First-principles data

Calculations on a C dangling bond (backed by three Si, a C adatom on the hollow site) near the interface of SiO2 on the polar faces of 4H-SiC (model 3) (0.5 Å into the amorphous SiO2 from interface 1, the Si face, (0001), of 4H-SiC against SiO2, total charge 0, reaction: C• + H2 → C-H + H) with HISS (remark: one path at one site in one model; the reactants have a lower arrangement; the same calculation in HSE06 missed its lab check) yield an energy change from the isolated neutral dangling bond and gaseous H2 to the initial state of 0.36 eV.